Simulation summary

DFT-r2SCAN run on Sr3Ni7N4 in #71 finished: N_4d(E_F) of Sr in states/(eV·Sr atom) = 0.13, N_3d(E_F) of Ni in states/(eV·Ni atom) = 0.47, N_2p(E_F) of N in states/(eV·N atom) = 0.22
DFT-r2SCAN run on Ta5Nb2W5 in #12 finished: d_NN(Nb–W) = 2.77 Å, d_NN(Ta–Nb) = 2.77 Å, d_NN(Ta–W) = 2.78 Å
r2SCAN+U run on huntite-type LaFe3(BO3)4 finished: occupation n_5d per La atom = 1.1, mean energy of the filled lanthanum 5d states measured from the valence band edge = -3.40 eV, occupation n_4f per La atom = 0.2, mean energy of the filled lanthanum 4f states measured from the valence band edge = -2.41 eV, occupation n_3d per Fe atom = 5.6, mean energy of the filled iron 3d states measured from the valence band edge = -5.93 eV
DFT-r2SCAN run on Ba2AlSn2 in #72 finished: ρλ product along the least favorable axis = 116 ×10⁻¹⁶ Ω m²
DFT-r2SCAN run on Ba3Ni2Sn7 in #65 finished: calculated E_gap with SO coupling = 0.00 eV
DFT-r2SCAN run on Y3Cu2Ga4 in #12 finished: incompressibility = 84 GPa
DFT-r2SCAN run on Pd2Au3 in #123 finished: ΔE_f = -0.07 eV per atom
r2SCAN+U+rVV10 run on NiH2P2O6·6H2O in P21/c finished: V_zz at the Ni nucleus = 3.26 ×10²¹ V/m², η of the EFG at Ni = 0.30, modulus of the nickel nuclear quadrupole coupling e²Qq/h = 12.8 MHz, maximum nickel nuclear quadrupole resonance (NQR) frequency = 6.47 MHz, V_zz at the P nucleus = 4.43 ×10²¹ V/m², η of the EFG at P = 0.28
DFT-r2SCAN run on Y6Ir2Ge in Immm finished: C_abs/V of a small sphere in water (400–700 nm) = 16 μm²/μm³, C_abs/V of a small sphere in water (700–1350 nm) = 5.4 μm²/μm³
r2SCAN+rVV10 run on Sn3SbTe4 in #139 finished: energy width ΔE of the hyperbolic window = 0.00 eV, average interband dielectric loss factor ε″ over the 800–2500 nm band = 65
DFT-r2SCAN run on NbFe4Pt in #216 finished: wavelength of the dip in R(λ) = 400 nm, reflectivity at the dip wavelength = 50 %
DFT-r2SCAN run on Mg8Ga2Ge in #12 finished: unscreened Drude plasma frequency ħω_p = 4.51 eV, minimum unscreened plasma energy over polarizations = 4.23 eV, lowest plasmon energy ħω_pl = 12.46 eV, LSPR quality factor −ε′/ε″ (λ = 633 nm) = 0.28, solar energy absorption of an opaque layer = 32 %, T_lum (film thickness 10 nm) = 12 %
r2SCAN+rVV10 run on K5SnBi3 in #14 finished: Bader volume averaged over K sites = 25.9 Å3, Bader volume averaged over Sn sites = 32.3 Å3, Bader volume averaged over Bi sites = 65.2 Å3
DFT-HSE06 run on Ra2MnTaO6 in #139 finished: largest sphere-integrated Mn moment magnitude = 3.35 Bohr magnetons
r2SCAN+rVV10 run on Ba2Cu in #62 finished: minimum Cu–Cu interatomic distance = 2.48 Å, d_NN(Ba–Cu) = 3.19 Å
DFT-r2SCAN run on Co2Pd6Cu in #187 finished: mean Bader charge on cobalt atoms = 0.42 e, mean Bader charge on palladium atoms = -0.18 e, mean Bader charge on copper atoms = 0.23 e
DFT-r2SCAN run on NbV2Mo in #123 finished: reflectance at 450 nm = 57 %, reflectance at 550 nm = 61 %, reflectance at 633 nm = 59 %, reflectance at 650 nm = 59 %
r2SCAN+rVV10 run on C26H24MnN6O2S2 in P-1 finished: mean Bader charge on nitrogen atoms = -1.38 e, mean Bader charge on hydrogen atoms = 0.08 e, mean Bader charge on manganese atoms = 1.50 e, mean Bader charge on carbon atoms = 0.27 e, mean Bader charge on oxygen atoms = -1.19 e, mean Bader charge on sulfur atoms = 0.16 e
DFT-r2SCAN run on RhZn15 in #187 finished: unscreened Drude plasma frequency ħω_p = 6.31 eV, lowest plasmon energy ħω_pl = 13.73 eV, LSPR quality factor −ε′/ε″ (λ = 633 nm) = 0.26, solar energy absorption of an opaque layer = 28 %, T_lum (film thickness 10 nm) = 13 %, energy width ΔE of the hyperbolic window = 0.00 eV
DFT-r2SCAN run on CsNiHfS3 in #2 finished: d_NN(Ni–S) = 2.27 Å, d_NN(Hf–S) = 2.48 Å, d_NN(Cs–S) = 3.47 Å
r2SCAN+rVV10 run on La6BiS4 in #63 finished: ΔE_f = -2.00 eV per atom
DFT-r2SCAN run on Ba6NiPd2Au in #146 finished: calculated band-gap energy = 0.00 eV
DFT-r2SCAN run on Y6PtSn2 in P-62m finished: site-projected magnetic moment of Pt = 0.06 Bohr magnetons, site-projected magnetic moment of Sn = -0.07 Bohr magnetons
r2SCAN+rVV10 run on C9H14BrN in #4 finished: m_e* = 2.10 m_e
r2SCAN shifted to the HSE06 gap+SOC run on BaPbP2O7 in #62 finished: threshold energy for direct absorption of 1 per micrometer = 5.64 eV, calculated absorption onset relative to the band gap = 0.13 eV, threshold energy for direct absorption of 10 per micrometer = 5.72 eV, direct-transition absorption coefficient α(589 nm) = 0.00 per μm, ideal solar conversion efficiency of a 0.5 micron thick PV cell without phonon-assisted absorption = 0.0 %
DFT-r2SCAN run on Ag2Zn in #189 finished: N_4d(E_F) of Ag in states/(eV·Ag atom) = 0.036, N_3d(E_F) of Zn in states/(eV·Zn atom) = 0.004
DFT-r2SCAN run on Ti6NbNi5 in #65 finished: Bader volume averaged over Ti sites = 10.4 Å3, Bader volume averaged over Nb sites = 19.4 Å3, Bader volume averaged over Ni sites = 17.0 Å3
r2SCAN+rVV10 run on C20H28CoN4O12 in #2 finished: Weiss constant θ = -0.16 K
DFT-r2SCAN run on TiCuGeSi in P4/nmm finished: N(E_F) = 0.48 per eV per atom
r2SCAN+U run on CsFePdF6 in #149 finished: cell volume per atom = 19.2 Å³ per atom
r2SCAN+SOC run on BaHgS2 in #26 finished: hole-band spin splitting = 8 meV, conduction band spin-splitting energy = 0.00 meV
DFT-HSE06 run on TlMn(BO3)2 in #2 finished: largest sphere-integrated Mn moment magnitude = 3.38 Bohr magnetons